{"compound": "titanium copper oxide Ti4Cu3O12", "space_group": "Im-3", "system": "neutral interstitial oxygen (O(i)), 38-atom cell", "method": "optB88-vdW", "electronic DOS in a window of about ±0.4 eV centered on the Fermi energy [states/eV per atom]": 0.303}
{"compound": "La-Ru-Ga compound La5Ru2Ga", "space_group": "Fmmm", "system": "calcium substituting for lanthanum (CaLa) (site 1 of 3), 1 in 20", "method": "PBEsol", "electronic DOS in a window of about ±0.4 eV centered on the Fermi energy [states/eV per atom]": 0.887}
{"compound": "Rh-Co-Ni-Al compound RhCo2Ni3Al6", "space_group": "Amm2", "method": "BEEF-vdW", "electronic DOS in a window of about ±0.4 eV centered on the Fermi energy [states/eV per atom]": 0.501}
{"compound": "HfSnS2Te2", "space_group": "P3m1", "system": "chlorine substituting for tellurium (ClTe) (site 4 of 4), 1 in 12", "method": "rVV10", "electronic DOS in a window of about ±0.4 eV centered on the Fermi energy [states/eV per atom]": 0.367}
{"compound": "Sc-Ru-Ga-Al compound Sc2Ru4GaAl", "space_group": "P4/mmm", "system": "neutral scandium vacancy (VSc) (site 2 of 2), 32-atom cell", "method": "HSE06", "electronic DOS in a window of about ±0.4 eV centered on the Fermi energy [states/eV per atom]": 0.437}
{"compound": "cubic Laves phase YbRh2", "system": "silver substituting for rhodium (AgRh), 1 in 16", "method": "PBEsol", "remark": "doubtful", "electronic DOS in a window of about ±0.4 eV centered on the Fermi energy [states/eV per atom]": 4.596, "total magnetic moment per cell [μ_B]": 2.279}
{"compound": "ytterbium cadmium antimonide YbCd2Sb2", "space_group": "P-3m1", "method": "PBEsol", "electronic DOS in a window of about ±0.4 eV centered on the Fermi energy [states/eV per atom]": 0.057}
{"compound": "La-Ga-Al compound LaGa3Al", "space_group": "I4mm", "system": "neutral interstitial aluminum (Al(i)), 25-atom cell", "method": "r²SCAN", "electronic DOS in a window of about ±0.4 eV centered on the Fermi energy [states/eV per atom]": 0.409}